Calculated properties

At the optB88-vdW//rev-vdW-DF2 level, the reaction Ir(Me-amd)* + H* → Ir* + HMe-amd* on Al/Ir-terminated IrAl(110) (HMe-amd: N,N'-dimethylacetamidine, Me-amd: N,N'-dimethylacetamidinate) (remark: this method puts whole depositions too far uphill) shows a reaction energy (each species adsorbed separately) of 0.56 eV.
At the rev-vdW-DF2 level, HCOOH* + O* → HCOO* + OH* on Ru(0001) (11.8 O/nm² precoverage) (slab area 1.02 × 10⁻¹⁴ cm² per cell) (remark: not checked against measurements) shows a reaction energy (each species adsorbed separately) of -0.11 eV.
According to RPBE//rev-vdW-DF2, the CH2CHCH2 + O → CH2CHCH + OH reaction with all species adsorbed on Ir(111) (remark: not checked against measurements) has a reaction energy (each species adsorbed separately) of 0.19 eV.
At the rev-vdW-DF2 level, the reaction H2O* + Cl* → HCl* + OH* on Si-terminated Mo3Si(110) (remark: not checked against measurements) shows a reaction energy (each species adsorbed separately) of 0.59 eV.
At the rev-vdW-DF2 level, the reaction CH3CH* → CH3C* + H* on Si-terminated tetragonal MoSi2(112) (remark: not checked against measurements) shows a reaction energy (each species adsorbed separately) of -0.30 eV.
At the rev-vdW-DF2 level, the reaction cyclo[CH2CH2CH2CH2CH2CH2]* → cyclo[CH2CH2CH2CH2CH2CH]* + H* on Rh(111) (remark: not checked against measurements) shows a reaction energy (each species adsorbed separately) of 0.04 eV.
At the rev-vdW-DF2//r2SCAN+rVV10 level, the reaction NH3(g) → NH2* + H* (dissociative adsorption) at neighbouring atoms of two dimers in one row (bare Si and bare Si) on clean Si(001)-2×1 (2.36 nm² cell) (remark: not checked against measurements; the path was followed in a higher electronic state) shows a reaction energy (from the separated reactants to the product) of -1.76 eV.
According to rev-vdW-DF2, the surface reaction CH2N_ads → HCN_ads + H_ads on single-crystal Mo(110) (remark: not checked against measurements) has a reaction energy (each species adsorbed separately) of -0.71 eV.
At the rev-vdW-DF2//r2SCAN+rVV10 level, the reaction Hf(NEtMe)4 → HfC12H32N4(H)* (in which the surface's O-H bond parts, with what it took from the surface in brackets; Hf(NEtMe)4 = tetrakis(ethylmethylamido)hafnium) at a full inhibitor layer of acetylacetone (enol) (bound by Hacac + OH* → C5H7O2* + H2O; 3.3 per nm²), less one molecule per cell, on OH-terminated amorphous HfO2 (6.7 OH nm⁻²) (1.19 nm² of surface per supercell) (remark: not checked against measurements; a product has no bond to the surface, and might desorb; one patch of a glass that a learned potential made) shows a reaction energy (from the separated reactants to the adsorbed products) of 0.28 eV.
According to r2SCAN+rVV10//rev-vdW-DF2, the surface reaction AlClF2* → AlClF* + F* on the Al-terminated γ-TiAl(110) surface (remark: this method puts whole depositions too far uphill; the slab's lower magnetic state isn't used) has a reaction energy (each species adsorbed separately) of 0.55 eV.
According to ωB97M-V//r2SCAN+rVV10, the reaction O-H* + Mo(NtBu)2(NMe2)2 → O-Mo(NtBu)2(NMe2)* + HNMe2 (Mo(NtBu)2(NMe2)2 = bis(tert-butylimido)bis(dimethylamido)molybdenum) at a full inhibitor layer of bis(dimethylamino)dimethylsilane (bound by SiMe2(NMe2)2 + H* → SiC4H12N* + C2H7N; 2.1 per nm²), less one molecule per cell, on OH-terminated amorphous SiO2 (4.1 OH nm⁻²) (1.45 nm² of surface per supercell) (remark: not checked against measurements; one patch of a glass that a learned potential made; the reference layer relaxed to a lower form; the slab has a lower form) has a reaction energy (from the separated reactants to the adsorbed products) of -1.54 eV and a reaction energy (from the separated reactants to the separated products) of -1.01 eV.
At the optB88-vdW//r2SCAN+rVV10 level, the reaction Mo(CO)6 → Mo(CO)5* + CO at a full inhibitor layer of trichloro(propyl)silane (bound by Si(nPr)Cl3 + H* → SiC3H7Cl2* + HCl; 2.7 per nm²), less one molecule per cell, on OH-terminated amorphous Al2O3 (7.2 OH nm⁻²) (1.11 nm² of surface per supercell) (remark: not checked against measurements; one patch of a glass that a learned potential made; the separated products may be too high; the slab has a lower form) shows a reaction energy (from the separated reactants to the separated products) of 0.27 eV.
According to rev-vdW-DF2, the reaction MoO(NH)(OH)* → MoO(OH)N* + H* on Mo/N-terminated β-Mo2N(001) (remark: this method puts whole depositions too far uphill) has a reaction energy (each species adsorbed separately) of -0.17 eV.
According to r2SCAN+rVV10, the reaction SiMe3(NHSiMe3) → hmds* + H* (by N-H scission, opening one of the surface's Si-N bonds; SiMe3(NHSiMe3) = hexamethyldisilazane) on amorphous Si3N4 with surface densities of 4.3 NH2 and 4.3 NH per nm² (1.16 nm² of surface per supercell) (remark: not checked against measurements; its edge-sharing tetrahedra may be unusually reactive; one patch of a glass that a learned potential made; the slab has a lower form) has a reaction energy (from the separated reactants to the adsorbed products, with the surface annealed) of -0.07 eV.
At the rev-vdW-DF2 level, the surface reaction SiH2CH3_ads → CH3_ads + SiH2_ads over Ni(111) (remark: not checked against measurements) shows a reaction energy (each species adsorbed separately) of 0.44 eV.
According to optB88-vdW//rev-vdW-DF2, the reaction SiN* → N* + Si* on Si-terminated MnP-type RhSi(011) (axes b < a < c) (remark: not checked against measurements) has a reaction energy (each species adsorbed separately) of 0.78 eV.
According to r2SCAN+rVV10//rev-vdW-DF2, the elementary step SiHOCH(CH2N(CH3)2)(CH3)* → SiOCH(CH2N(CH3)2)(CH3)* + H* on NiSi(111) with mixed Ni/Si termination (remark: not checked against measurements; the surface itself rearranges) has a reaction energy (each species adsorbed separately) of -1.23 eV.
At the rev-vdW-DF2 on r2SCAN+rVV10 geometries level, the reaction Si-O + H2O → Si-OH + H-O of one molecule with one Si-O bond in H-free a-SiO_xC_y with 9 at.% C (cell composition Si42C10O64) (single typical site: bond length 1.63 Å, Si under attack with 3 O and 1 C neighbors, departing O with 2 Si neighbors and a bond angle of 139°) (remark: the same calculation in r2SCAN+rVV10 missed its lab check on reaction energies; the glass is a bond-switching model; other bonds change too) shows a reaction energy (from the free gas and the empty glass, negative if favourable) of 0.42 eV.
According to rev-vdW-DF2//r2SCAN+rVV10, the reaction [C3H9O3Si]* + HfCp(NMe2)3 → NMe2* + [C3H9O3Si]Hf(C5H5)(NMe2)2* (HfCp(NMe2)3 = (cyclopentadienyl)tris(dimethylamido)hafnium) at a full inhibitor layer of trimethoxy(phenyl)silane (bound by SiPh(OMe)3 → SiC9H13O3* + ½ H2; 1.3 per nm²) on bare tungsten(110) (1.48 nm² of surface per supercell) (remark: not checked against measurements; a product has no bond to the surface, and might desorb; other bonds change too) has a reaction energy (from the separated reactants to the adsorbed products) of -1.17 eV.
At the rev-vdW-DF2 on r2SCAN+rVV10 geometries level, the reaction Si-O + HBr → Si-Br + H-O of one molecule with one Si-O bond in porous OSG (SiCOH) network of composition Si27C18O45H54 with three Si atoms for every two methyl groups (single typical site: bond length 1.62 Å, Si under attack with 3 O and 1 C neighbors, departing O with 2 Si neighbors and a bond angle of 141°) (remark: the same calculation in r2SCAN+rVV10 missed its lab check on reaction energies; the glass is a bond-switching model) shows a reaction energy (from the free gas and the empty glass, negative if favourable) of 0.40 eV.
At the RPBE//rev-vdW-DF2 level, O atom transfer from adsorbed CH3C(O)CHC(C)O to the Si-terminated CoSi2(111) surface, leaving CH3C(O)CHCC* (remark: not checked against measurements; the surface itself rearranges) shows a reaction energy (each species adsorbed separately) of 0.29 eV.
At the r2SCAN+rVV10 level, the reaction NH2* + butanal → N=C4H8* + H2O on AlN(0001) with 0.75 ML NH2 + 0.25 ML NH3 on the surface Al atoms (1.00 nm² of surface per supercell) (remark: not checked against measurements; other bonds change too; the polar slab has an unscreened field) shows a reaction energy (from the separated reactants to the adsorbed products) of -0.12 eV, a reaction energy (from the separated reactants to the separated products) of 0.20 eV and a desorption energy of the gaseous product of 0.32 eV.
At the r2SCAN+rVV10 level, the reaction MoF6 → MoF5* + F* at a full inhibitor layer of pyridine (bound by pyridine → C5H4N* + ½ H2; 4.5 per nm²) on TiN(100) (clean surface) (1.78 nm² of surface per supercell) (remark: not checked against measurements) shows a reaction energy (from the separated reactants to the adsorbed products) of -2.81 eV.
At the rev-vdW-DF2 level, the elementary step CH3* → CH2* + H* on the N-terminated (10-11) surface of ε-phase TaN (remark: not checked against measurements) shows a reaction energy (each species adsorbed separately) of -0.65 eV.